DFT results

Fe2P (space group Pnma) by vdW-DF-C09 (remark: doubtful: it includes the strain energy of another functional's geometry) => energy of formation -0.52 eV per atom [lab value: Fe2P (P-62m): formation enthalpy = -160.2 kJ/mol (298 K)]
tetragonal InBSb2 (space group #115) by PBEsol => energy of formation 0.40 eV per atom
orthorhombic Mg3SSeTe (space group #44) by LDA => energy of formation -1.18 eV per atom
orthorhombic Al2GaInSb4 (space group #25) by PBE (remark: doubtful: it includes the strain energy of another functional's geometry) => energy of formation -0.15 eV per atom
trigonal ZrSSe (space group #156) by revTPSS (remark: doubtful: it includes the strain energy of another functional's geometry) => energy of formation -1.49 eV per atom
rhombohedral GaAl3In4Se12 (space group #146) by r2SCAN+D3(BJ) => energy of formation -0.72 eV per atom
monoclinic Ti2Pt2GeSi3 (space group #6) by r2SCAN+rVV10 (remark: doubtful: it includes the strain energy of another functional's geometry) => energy of formation -0.55 eV per atom
orthorhombic Ga4AsSb3 (space group #42), 50% unlike-species pairs, Amm2 ordering by r2SCAN => energy of formation -0.27 eV per atom
tetragonal Al2PSb (space group #123) by WC => energy of formation -0.03 eV per atom
In3Au5O4 (space group C2/m) by PBE => energy of formation -0.20 eV per atom
hexagonal Gd3BWO9 (space group #173) by PBE+U => energy of formation -3.34 eV per atom
orthorhombic VTiPb2S6 (space group #25) by PBE (remark: doubtful: it includes the strain energy of another functional's geometry) => energy of formation -0.67 eV per atom
trigonal Ga4Al4Sb5As3 (space group #156) by LDA => energy of formation -0.21 eV per atom
trigonal TaSi5C3Ge3 (space group #156) by LDA (remark: doubtful: it includes the strain energy of another functional's geometry) => energy of formation 0.35 eV per atom
monoclinic Hg4TeSeS2 (space group #8) by PBEsol => energy of formation -0.14 eV per atom
orthorhombic Ni5Fe2 (space group #71) by MACE-MPA-0 (machine-learned potential) => energy of formation -0.04 eV per atom
rhombohedral Na2ClI (space group #166) by LDA => energy of formation -1.72 eV per atom
tetragonal CuAg2Mo2 (space group #107) by SevenNet-l3i5 (machine-learned potential) => energy of formation 0.46 eV per atom
tetragonal Cu2PtO4 (space group #88) by PBEsol => energy of formation -0.48 eV per atom
tetragonal AgRbO (space group #129) by MACE-MPA-0 (machine-learned potential) => energy of formation -0.40 eV per atom
tetragonal Cu3Ru (space group #123) by PBEsol => energy of formation 0.19 eV per atom
hexagonal TaPt6GeSi (space group #174) by r2SCAN (remark: doubtful: it includes the strain energy of another functional's geometry) => energy of formation -0.44 eV per atom
rhombohedral zinc tin nitride (space group #160) by SevenNet-0 (machine-learned potential) => energy of formation 0.08 eV per atom
orthorhombic Ti2HfO6 (space group #21) by r2SCAN (remark: doubtful: it includes the strain energy of another functional's geometry) => energy of formation -3.30 eV per atom
SiGe (space group P63/mmc) by SevenNet-l3i5 (machine-learned potential) => energy of formation 0.26 eV per atom
orthorhombic Si3C2Ge (space group #36) by TPSS (remark: doubtful: it includes the strain energy of another functional's geometry) => energy of formation 0.05 eV per atom
tetragonal TiZrSr2O6 (space group #123) by r2SCAN (remark: doubtful: it includes the strain energy of another functional's geometry) => energy of formation -3.52 eV per atom
orthorhombic CuPbOS (space group #47) by PBEsol => energy of formation -0.35 eV per atom
trigonal ZnMgSe2 (space group #156) by PBE+D3(BJ) => energy of formation -0.93 eV per atom
monoclinic W2Ta3C5 (space group #12) by MS2 (remark: doubtful: it includes the strain energy of another functional's geometry) => energy of formation -0.21 eV per atom
monoclinic Zr2LaNaO6 (space group #8) by MACE-MPA-0+D3(BJ) (machine-learned potential) => energy of formation -3.32 eV per atom
trigonal Mo2HfCN2 (space group #156) by r2SCAN => energy of formation -0.65 eV per atom